Task: estimate the r2SCAN+rVV10 result for Rb2Tl2Se2S (space group C2/m).
Answer: distance between the nearest thallium and sulfur atoms 2.64 Å, distance between the nearest thallium and selenium atoms 2.87 Å and distance between the nearest rubidium and sulfur atoms 3.28 Å

Q: What does r2SCAN+rVV10 give for Nb2WTe4Se2 (space group R3m)?
A: The enthalpy of formation is -0.49 eV per atom.

Task: estimate the DFT (r2SCAN) result for Pd5Ge3 (space group C2/c).
Answer: bulk resistivity times mean free path along the axis where the product is largest 25.3 ×10⁻¹⁶ Ω m²

Task: estimate the r2SCAN+U result for Cu3Mn2F12·12H2O (space group P-1).
Answer: 3d-projected electron count per Cu site in the occupied bands 9.2, occupied Cu 3d band center relative to the valence band maximum -3.49 eV, 3d-projected electron count per Mn site in the occupied bands 4.8, occupied Mn 3d band center relative to the valence band maximum -3.62 eV, 2p-projected electron count per O site in the occupied bands 5.0 and occupied O 2p band center relative to the valence band maximum -4.84 eV

Q: What does DFT (r2SCAN) give for Y2IrGe (space group P2_1/m)?
A: The ε2^inter(3 eV) is 10 and the ε2^inter(5 eV) is 7.9.

Q: What does DFT (r2SCAN) give for Ti12RhAl3 (space group P4/mmm)?
A: The mean Bader effective charge QB of Ti is 0.55 e, the mean Bader effective charge QB of Rh is -2.43 e and the mean Bader effective charge QB of Al is -1.38 e.

Task: estimate the DFT (r2SCAN) result for SrPtGa (space group Pnma).
Answer: ε2^inter(3 eV) 11 and ε2^inter(5 eV) 5.3

Task: estimate the r2SCAN+U+rVV10 result for LiVI4 (space group P-1).
Answer: hole effective mass parallel to the layers 0.98 m_0, valence band DOS mass 2.0 m_0, Nv at 300 K 6.9e+19 cm⁻³, energy offset ΔE to the next same-spin valence band 0.01 eV and energy offset to the valence-band maximum of the other spin channel 0.07 eV

Q: What does hybrid DFT (HSE06) give for Ni11Ge2Se4 (space group P4mm)?
A: The computed band gap is 0.00 eV.

Q: What does DFT (r2SCAN) give for YIrGaAl4 (space group P4/mmm)?
A: The bulk resistivity times mean free path along the axis where the product is largest is 38.6 ×10⁻¹⁶ Ω m².

Task: estimate the DFT (r2SCAN) result for Na3Mg2SbO6 (space group C2/m).
Answer: Vzz(Mg) 0.80 ×10²¹ V/m², electric field gradient asymmetry η at the magnesium nucleus 0.04, magnitude of the Mg quadrupole coupling constant 3.86 MHz, highest Mg NQR frequency 1.16 MHz, Vzz(Sb) 2.96 ×10²¹ V/m² and electric field gradient asymmetry η at the antimony nucleus 0.35

Task: estimate the DFT (r2SCAN) result for La3Rh3Sn (space group Cmcm).
Answer: bulk resistivity times mean free path along the axis where the product is largest 29.3 ×10⁻¹⁶ Ω m²

Q: What does r2SCAN+rVV10 give for C2H14B2N2 (space group P2_1/c)?
A: The effective mass of electrons is 1.20 m_0.

Task: estimate the DFT (r2SCAN) result for BaCaTaN3 (space group Cmcm).
Answer: mean atoms-in-molecules (AIM) basin volume for Ba 25.9 Å3, mean atoms-in-molecules (AIM) basin volume for Ca 11.9 Å3, mean atoms-in-molecules (AIM) basin volume for Ta 10.9 Å3 and mean atoms-in-molecules (AIM) basin volume for N 17.0 Å3

Q: What does DFT (r2SCAN) give for PaPd6Tl (space group P4/mmm)?
A: The mean atoms-in-molecules (AIM) basin volume for Pa is 17.4 Å3, the mean atoms-in-molecules (AIM) basin volume for Pd is 16.8 Å3 and the mean atoms-in-molecules (AIM) basin volume for Tl is 18.4 Å3.

Q: What does DFT (r2SCAN) give for NpOsSi (space group Pnma)?
A: The DOS at the Fermi level is 0.64 per eV per atom.